First-principles data

PBEsol gives Rh₅Ge in C2/m (P = 3 GPa) a DOS within ~0.2 eV of EF of 1.133 states/eV per atom.
vdW-DF3-opt2 predicts that ScAl₂C₆ in P6/mmm (in the unit cell of ScAl₂B₆) has a DOS within ~0.2 eV of EF of 0.352 states/eV per atom.
LDA gives Mg₃Ni₃P₄ in P4̄3m a DOS within ~0.2 eV of EF of 0.376 states/eV per atom.
PBEsol predicts that Fe3Pd3Pt2Ni2 in Pm has a DOS within ~0.2 eV of EF of 0.947 states/eV per atom, a spin polarization near EF of -55.40 % and a largest local magnetic moment (spin contribution) of 2.933 μ_B.
HSE06 predicts that In₂SnP in P6₃/mmc has a DOS within ~0.2 eV of EF of 0.349 states/eV per atom.
MS1 gives CuCdF₅ in C2/m a DOS within ~0.2 eV of EF of 0.117 states/eV per atom, a spin polarization near EF of 13.76 % and a largest local magnetic moment (spin contribution) of 1.203 μ_B.
r²SCAN predicts that LaPd₆Sb in P4/mmm has a DOS within ~0.2 eV of EF of 0.317 states/eV per atom, a GH of 43.35 GPa, a Young's modulus E in the Hill approximation of 117.5 GPa, an elastic constant C11 of 183.7 GPa, an elastic constant C12 of 101.3 GPa and an elastic constant C13 of 117.9 GPa.
vdW-DF-cx predicts that CuSe in I4/m (in the unit cell of AuSe) has a DOS within ~0.2 eV of EF of 0.464 states/eV per atom.
PBEsol predicts that Pd₂AgSn in P4/mmm has a DOS within ~0.2 eV of EF of 0.553 states/eV per atom, a mean magnitude of the group velocity on the Fermi surface of 5.146 10⁵ m/s, a GH of 39.94 GPa, a Young's modulus E in the Hill approximation of 110.2 GPa, an elastic constant C11 of 199.7 GPa and an elastic constant C12 of 107.3 GPa.
PBEsol predicts that Sc₃RuCoGa₄ in P6̄ (-0.8% equibiaxial strain in (0001)) has a DOS within ~0.2 eV of EF of 0.596 states/eV per atom, an energy relative to the unstrained structure of 1.294 meV atom⁻¹ and a ⟨σ∥⟩ (tension positive) of -1.483 GPa.
vdW-DF2 gives Sc₅PdSi₄ in P4/mmm (remark: doubtful: the cell's symmetry or starting geometry may have kept it from a lower structure) a DOS within ~0.2 eV of EF of 1.023 states/eV per atom.
BEEF-vdW gives HfTa₂Se₄ in C2/m (in the unit cell of TiTa₂Se₄) a DOS within ~0.2 eV of EF of 0.547 states/eV per atom.
TM gives beta′-TaRu (ε_biax = +1% in the (100) plane, all other strains zero) a DOS within ~0.2 eV of EF of 1.000 states/eV per atom, a mean magnitude of the group velocity on the Fermi surface of 4.762 10⁵ m/s, an energy relative to the unstrained structure of 5.596 meV atom⁻¹ and a ⟨σ∥⟩ (tension positive) of 5.866 GPa.
LDA predicts that Ta2WGe2 in P4/mbm (+1.5% biaxial strain in the (001) plane) has a DOS within ~0.2 eV of EF of 0.568 states/eV per atom, an energy relative to the unstrained structure of 7.218 meV atom⁻¹ and a ⟨σ∥⟩ (tension positive) of 4.649 GPa.
LDA gives Hf₂NbSe₃Te₃ in P3m1 a DOS within ~0.2 eV of EF of 0.449 states/eV per atom.
HSE06 gives CoPtGeSi in Pmc2₁ (+5.4% shear deformation between [001] and [100]) a DOS within ~0.2 eV of EF of 0.115 states/eV per atom, an energy relative to the unstrained structure of 14.33 meV atom⁻¹ and a shear stress τ of 6.139 GPa.